* Ga$_{4}$AlSb$_{5}$ (gallium aluminum antimonide) [I-4m2], (100) face, 4.3 Å thick film: r2SCAN surface energy σ 0.48 J m⁻²
* Cr-Pt-Ni compound CrPtNi$_{3}$ [C2/m], (010) face, 3.6 Å thick film: HSE06 (remark: doubtful: it includes the strain energy of another functional's geometry) surface energy σ 2.31 J m⁻²